When NF3 on chlorinated r-TiO2(110) with terminal and bridging Cl densities of 2.6 and 2.6 nm⁻² (adsorbed without dissociation, 0.87/nm²) is calculated with r2SCAN+rVV10, the shortest bond length between an F atom of the adsorbate and an Ti atom of the surface is 2.38 Å and the largest F-N bond length change upon adsorption is 0.086 Å.